LaMgNiN3 [P4/nmm] by r²SCAN (remark: the magnetic order is undecided) → total magnetic moment per atom 0.19 μ_B/atom
Sn4As2Se [R-3m] by r2SCAN+rVV10 → total magnetic moment per atom 0.00 μ_B/atom